Task: estimate the AM05 result for Zr3PdAl3Ge2 (zirconium palladium aluminum germanide) in #189.
Answer: average DOS within approximately ±0.2 eV of the Fermi level 0.690 states/eV per atom

Q: What does HSE03 give for Hf3GeSn2 in #156?
A: The average DOS within approximately ±0.2 eV of the Fermi level is 0.525 states/eV per atom.